Computed values

* Mn2 O5 Sr2 [Pbam], (100) surface plane, terminated by a half layer of O over O and SrO, from the bulk band edges: r²SCAN+U electron affinity (EA) 3.75 eV
* BaBi2O6 [P-31m], (10-10) surface, ending in half a plane of BaO2 over Bi, from the bulk band edges: HSE electron affinity (EA) 4.66 eV